{"formula": "HgMoO4 (mercury molybdenum oxide)", "sg": "I41/a", "case": "(112) surface plane", "xc": "r²SCAN", "surface energy σ [J m⁻²]": 0.41}
{"formula": "ThNiSi (thorium nickel silicide)", "sg": "I41md", "case": "(110) surface plane, spin polarization neglected", "xc": "r²SCAN", "surface energy σ [J m⁻²]": 1.56}